Simulation summary

compound  case  theory  remark  result
non-crystalline Si3N4 with 4.3 surface NH2 and 4.3 surface NH per square nanometer  reaction [C4H7O2]* + Hf(NMe2)4 → NMe2* + [C4H7O2]Hf(NMe2)3 (Hf(NMe2)4 = tetrakis(dimethylamido)hafnium) at a full inhibitor layer of butanoic acid (bound by nPrCOOH + NH2* → C4H7O2* + NH3; 4.3 per nm²), 1.16 nm² slab cell, gas phase at 10 Pa  transition-state theory on HSE06-D3(BJ)//r2SCAN+rVV10  not checked against measurements; from a constrained structure, not a true saddle; its edge-sharing tetrahedra may be unusually reactive; one patch of a glass that a learned potential made; the slab has a lower form; with estimated vibrations  Arrhenius activation energy for reaction from the adsorbed state (250 °C) 5.08 eV; lg(k/s⁻¹) for the reaction starting from the adsorbed state, 250 °C -40.4; log10 of the reaction probability at 250 °C -53.1
methylated amorphous SiO2 (a model of SiOCH), with 2.8 Si-CH3 and 1.4 OH per nm²  reaction [C5H8O2]H* + RuO4 → [C5H8O2]ORuO2(OH)* at a full inhibitor layer of pivalic acid (bound by tBuCOOH + OH* → C5H9O2* + H2O; 0.7 per nm²), 1.45 nm² cell, gas at 10 Pa  transition-state theory on optB88-vdW//r2SCAN+rVV10  not checked against measurements; one patch of a glass that a learned potential made; the slab may have a lower form; with estimated vibrations  Arrhenius activation energy for reaction from the adsorbed state (250 °C) 1.16 eV; lg(k/s⁻¹) for the reaction starting from the adsorbed state, 250 °C 0.4; log10(k_rev/s⁻¹) at 250 °C -2.2; log10 of the reaction probability at 250 °C -9.3
clean (110) facet of W  reaction OctPO3H2 → C8H18O3P* + H* (by O-H scission; OctPO3H2 = octylphosphonic acid), 1.48 nm² slab cell, gas phase at 10 Pa  transition-state theory on optB88-vdW//r2SCAN+rVV10  r2SCAN+rVV10 missed its lab check on sticking probabilities; crowded by its periodic images  Arrhenius activation energy for reaction from the adsorbed state (250 °C) 0.14 eV; lg(k/s⁻¹) for the reaction starting from the adsorbed state, 250 °C 12.0; log10(k_rev/s⁻¹) at 250 °C -3.3; log10 of the reaction probability at 250 °C 0.0
clean (0001) facet of Ru  reaction BuNH2 → C4H10N* + H* (by C-H scission; BuNH2 = butylamine), 1.01 nm² slab cell, gas phase at 10 Pa  transition-state theory on r2SCAN+rVV10  this method missed its lab check on sticking probabilities  Arrhenius activation energy for reaction from the adsorbed state (250 °C) 0.47 eV; log10 of the prefactor of the reaction from the adsorbed state in s⁻¹ at 250 °C 12.8; lg(k/s⁻¹) for the reaction starting from the adsorbed state, 250 °C 8.3; log10(k_rev/s⁻¹) at 250 °C 5.0; log10 of the reaction probability at 250 °C 0.0
amorphous Al2O3 film surface with an areal OH density of 7.2/nm²  reaction O-H* + MoO2Cl2 → O-MoO2Cl* + HCl at a full inhibitor layer of acetic acid (bound by AcOH + OH* → C2H3O2* + H2O; 5.4 per nm²), less one molecule per cell,, 1.11 nm² slab cell, gas phase at 10 Pa  transition-state theory on HSE06-D3(BJ)//r2SCAN+rVV10  not checked against measurements; one patch of a glass that a learned potential made; the reference layer relaxed to a lower form; the slab has a lower form; with estimated vibrations  Arrhenius activation energy for reaction from the adsorbed state (400 °C) 1.35 eV; lg(k/s⁻¹) for the reaction starting from the adsorbed state, 400 °C 3.1; log10(k_rev/s⁻¹) at 400 °C 8.8; kB T² d ln k_des/dT for the gaseous product at 400 °C 0.38 eV; log10 of the desorption rate constant of the gaseous product in s⁻¹ at 400 °C 12.8; log10 of the reaction probability at 400 °C -5.6
TiN (100), bare  reaction MoF6 → MoF6* (between the inhibitors) at a full inhibitor layer of ethanol (bound by EtOH → C2H5O* + ½ H2; 6.7 per nm²), 1.78 nm² slab cell, gas phase at 10 Pa  transition-state theory on rev-vdW-DF2//r2SCAN+rVV10  not checked against measurements; each molecule is taken to wait as the bound ion; from a constrained structure, not a true saddle; its electronic state is in doubt; the adsorbed precursor is ionized, so this holds only at about one per cell; the top may be a constrained point on the way into the layer; with estimated vibrations  Arrhenius activation energy for reaction from the adsorbed state (400 °C) 1.30 eV; lg(k/s⁻¹) for the reaction starting from the adsorbed state, 400 °C 2.4; base-10 logarithm of the per-site forward rate in s⁻¹ at 400 °C, assuming no reverse reaction -0.4
amorphous HfO2 film surface with an areal OH density of 6.7/nm²  reaction O-H* + Hf(NMe2)4 → O-Hf(NMe2)3* + HNMe2 (Hf(NMe2)4 = tetrakis(dimethylamido)hafnium) at a full inhibitor layer of trichloro(propyl)silane (bound by Si(nPr)Cl3 + H* → SiC3H7Cl2* + HCl; 2.5 per nm²), less one molecule per cell,, 1.19 nm² slab cell, gas phase at 10 Pa  transition-state theory on rev-vdW-DF2//r2SCAN+rVV10  not checked against measurements; a surface atom is drawn up, over an unknown barrier; from a constrained structure, not a true saddle; one patch of a glass that a learned potential made; the top may be a constrained point on the way into the layer; with estimated vibrations  Arrhenius activation energy for reaction from the adsorbed state (250 °C) 1.10 eV; lg(k/s⁻¹) for the reaction starting from the adsorbed state, 250 °C -0.7; log10(k_rev/s⁻¹) at 250 °C 3.1; log10 of the reaction probability at 250 °C -13.0